First-principles data

Ge2TeSe [#6] / DFT-LDA / elastic Debye temperature 260.0 K
SnSSe [#186], ultrathin sheet, 4 ML / rev-vdW-DF2 (remark: doubtful) / electron affinity 6.13 eV
IrCoSi2 [#4] / PET-OMat-S (machine-learned potential) (remark: without LO-TO splitting) / highest zone-center phonon frequency 414 cm⁻¹
Si3Sn2Ge [#8] / DFT (PBEsol) / mean distance from Ge to its 4 nearest neighbours 2.546 Å / mean distance from Sn to its 4 nearest neighbours 2.595 Å